Calculated properties

crystal  space group  system  functional  remark  result
pristine AlN(10-10)  -  ordered monolayer of the alcohol C12H26O (R-OH → RO* + H*, R = dodecyl, H* on a surface anion), 2-molecule cell, 4.32 molecules/nm²  r2SCAN+rVV10 on rev-vdW-DF2 geometries  this kind of calculation missed its lab check; such changes were mostly too negative  change in work function after coating, taken as the vacuum-level step with band bending neglected -0.11 eV
Ru2Si  #62  nitrogen displaced off-center from the silicon lattice site  PBEsol + defect scattering theory  not checked against measurements  average residual resistivity per at.% over crystal directions, dilute limit 27.4 μΩ cm per at.%
β-Si3N4(0001) with 6.0 NH2 and 6.0 NH per nm²  -  band of the symmetric N-H stretch of hydrogen-bonded NH2 bonded to Si (one mode per cell) at the reacting site after the step Ru(dmbd)(CO)3 → Ru(dmbd)(CO)2* + CO (dmbd = 2,3-dimethylbutadiene), 1.5 nm² cell  PBEsol  such values missed their lab check in r2SCAN+rVV10; the product may have lower forms  harmonic vibrational wavenumber ν̃ 3386 cm-1
amorphous In-Zn-O with In:Zn = 2:1  -  In atom (neighbours O at 2.05, 2.18, 2.19, 2.24 and 2.56 Å; H at 1.79 Å; nearest metal Zn at 3.02 Å; 1.79 Å from the defect) at an O vacancy holding two H (charge 0; as two H on metals; the missing O was bonded to 4 In; nearest metals In at 1.9 Å, In at 2.1 Å, In at 2.4 Å, In at 2.6 Å and In at 3.4 Å)  r2SCAN  such values missed their lab check, which had only other elements; a learned potential made the glass  ¹¹⁵In NMR quadrupolar coupling parameter C_Q -353 MHz; electric-field-gradient (EFG) asymmetry η 0.58